DFT results

Q: What does HSE06 ΔSCF on r²SCAN geometries give for the metal atom (of those within 4 Å) whose 1s level changes most at an O vacancy (charge +2) in a-In–Ga–Zn–O with cation ratio In:Ga:Zn = 2:3:1 (remark: not checked against measurements; a learned potential made the glass; some sites include a lasting rearrangement of the glass)?
A: The 1σ width of the Ga 2p core-level shift (CLS) distribution for the 6 sites where that species is Ga is 0.40 eV.

Q: What does DFT-HSE06 give for the Pb$_\text{Si}$ defect in α-quartz silicon dioxide (ground-state configuration in each charge state) (remark: the supercell may bias an open shell's anisotropy; not checked against measurements)?
A: The dE_f/dε_∥ ((001) biaxial strain, tension positive, charge state -1, E$_{F}$ = E$_{VBM}$) is -112 meV/%, the dE_f/dε for uniaxial stress ∥ [100] (ε > 0 in tension, q = -1, E$_{F}$ = E$_{VBM}$, min. over orientations) is -81 meV/% and the strain coefficient of the formation energy (tension positive) for uniaxial loading along [100] with free lateral relaxation, most positive over orientations, charge -1, Fermi level at E$_{V}$ is -6 meV/%.

Q: What does TASK on r²SCAN geometries give for Ge (Fd-3m) with P on 0.781% of the Ge sites (3.4×10²⁰ cm⁻³) (periodic array of neutral dopants, at the undoped r2SCAN lattice, no spin-orbit coupling, conduction band edge taken at L) (remark: the same calculation in HSE06 missed its lab check; the band edge that is followed isn't the host's outermost in this method)?
A: The calculated bandgap shift upon doping, measured between the host-like band edges is -0.031 eV.

Q: What does LAK with a full core hole on r²SCAN geometries give for an O atom (neighbours Zn at 1.87 Å (which has 4 O), Zn at 2.00 Å (4 O), In at 2.23 Å (5 O), In at 2.40 Å (6 O)) in a-In-Zn-O (cation ratio In:Zn = 1:1) (quenched structure 1, no defects, broadening of 1 eV, energy axis shifted so the ZnO peak matches experiment) (remark: such values missed their lab check; a learned potential made the glass)?
A: The O K-edge NEXAFS peak position (5th of 5) is 544.0 eV.